MnP-type nickel germanide, (001)-oriented surface, film 5.8 angstroms in thickness | PBEsol (remark: doubtful: it includes the strain energy of another functional's geometry) | surface energy 1.52 J/m2